Compound  Space group  Case  Theory  Remark  Result
SnGeTe3  P-31m  evaluated at temperature T = 300 K  r2SCAN+rVV10  metallic, and in good metals electrons carry most of the heat; the lattice part leaves out scattering by electrons, so may be too high  intragrain lattice thermal conductivity along a for a grain size of 100 nm 1.7 W m-1 K-1; intragrain lattice thermal conductivity along b for a grain size of 100 nm 1.7 W m-1 K-1; lattice thermal conductivity along the c axis within a single 100 nm grain 0.65 W m-1 K-1
PdIn6Ga2O8  Fm-3m  -  r2SCAN  -  rms vibrational amplitude of palladium along a single axis at T = 298 K 0.060 Å; rms vibrational amplitude of indium along a single axis at T = 298 K 0.076 Å; rms vibrational amplitude of gallium along a single axis at T = 298 K 0.069 Å; rms vibrational amplitude of oxygen along a single axis at T = 298 K 0.079 Å
BiAuOS  C2/m  -  r2SCAN + spin-orbit coupling  The undoped crystal's own electrons and holes change the coefficient by 10 μV/K or more up to 10²⁰ per cm³ at 300 K, up to 10²⁰ at 600 K and up to 10²⁰ at 900 K, and the second set's often at heavier doping and lower temperature too. Those values hang on the overlap, and on giving electrons and holes the same relaxation time. r2SCAN can close a real gap. HSE06 gives these bands a gap of 0.03 eV  intrinsic carrier concentration at 300 K 4.7e+19 cm^-3; intrinsic carrier concentration at 600 K 6.1e+19 cm^-3; intrinsic carrier concentration at 900 K 8.2e+19 cm^-3
LiNiH3  Pm-3m  -  r2SCAN  -  volume 6.7 Å³/atom
CaMnTi2O6  P42mc  -  r2SCAN+U and HSE06  -  electronic part of the relative permittivity (εel) 5.25; lattice contribution to the static dielectric constant 71.8; refractive index n 2.29; optical birefringence 0.029; reflectance R (hν < Eg) 0.154; optical polarizability 15.1 Å³ per formula unit
In2Te3  Imm2  -  HSE06 + spin-orbit coupling  -  intrinsic thermopower at 600 K -433 μV/K; intrinsic thermopower at 900 K -315 μV/K
CaN  C2/m  -  HSE06  -  electronic part of the relative permittivity (εel) 6.02; refractive index n 2.45; optical birefringence 0.370; reflectance R (hν < Eg) 0.177; optical polarizability 5.24 Å³ per formula unit
Ba5Nd8Mn4O21  I4/m  -  r2SCAN+U  -  average phonon frequency of the Ba atoms 87 1/cm; average phonon frequency of the Nd atoms 152 1/cm; average phonon frequency of the Mn atoms 216 1/cm; average phonon frequency of the O atoms 339 1/cm
SrMoSiO5  C2/c  -  r2SCAN+U  -  r.m.s. amplitude of vibration of strontium parallel to the a axis at 298 K 0.105 Å; b-axis RMS displacement of Sr at 298 K 0.067 Å; Sr c-axis RMS displacement at 298 K 0.146 Å; r.m.s. amplitude of vibration of molybdenum parallel to the a axis at 298 K 0.061 Å; b-axis RMS displacement of Mo at 298 K 0.060 Å; Mo c-axis RMS displacement at 298 K 0.055 Å
Ba2InOsO6  Fm-3m  -  r2SCAN and HSE06  -  highest polar longitudinal optical phonon frequency 728 1/cm
SrCa2(TeO3)3  P2_1  -  r2SCAN  -  largest component of the Pockels tensor 3.24 pm/V; maximum electro-optic figure of merit n³r 19.2 pm/V; maximum electro-optic figure of merit n³r/ε (ε along the field) 1.88 pm/V
Sr3AlSb3  Cmce  electrons as charge carriers  r2SCAN + spin-orbit coupling  The undoped crystal's own electrons and holes change the coefficient by 10 μV/K or more up to 10¹⁹ per cm³ at 900 K, and the second set's often at heavier doping and lower temperature too. Those values hang on the gap, and on giving electrons and holes the same relaxation time. r2SCAN usually makes a gap too narrow. HSE06 gives these bands a gap of 0.83 eV  maximum power factor divided by relaxation time at 300 K with a Seebeck coefficient magnitude of at least 100 μV/K 2.7 ×10¹⁰ W/(m K² s); maximum power factor divided by relaxation time at 600 K with a Seebeck coefficient magnitude of at least 100 μV/K 14 ×10¹⁰ W/(m K² s)
Ba2LaNbO6  C2/m  holes  HSE06 + spin-orbit coupling  -  thermopower at 900 K for a doping level of 1e+18 cm⁻³ 866 μV/K; thermopower at 900 K for a doping level of 1e+19 cm⁻³ 667 μV/K; thermopower at 900 K for a doping level of 1e+20 cm⁻³ 469 μV/K; thermopower at 900 K for a doping level of 1e+21 cm⁻³ 273 μV/K
Cu3PSe4  Pmn2_1  evaluated at temperature T = 300 K  r2SCAN  -  3rd-order/2nd-order force ratio in percent for thermal displacements with classical statistics 24; percent 4-phonon contribution to τ⁻¹ of heat-carrying phonons 11; 100 × κC/(κP + κC) 4
Sr2MnSi2O7  P-421m  -  r2SCAN+U  -  mean linear thermal expansivity at 1000 K 11.4 ppm/K
Ca2LaVN4  Pmn2_1  -  r2SCAN  -  εs 15.7